Calculated properties

Calculations on N at the Au Σ11 (113) symmetric tilt GB with [1-10] tilt axis (fcc) (area per solute atom of 0.71 nm²) with GGA-PBEsol (remark: the same calculation in r2SCAN missed its lab check) yield a segregation energy from an interstitial site in bulk Au (negative if bound) (most stable site) of -0.50 eV.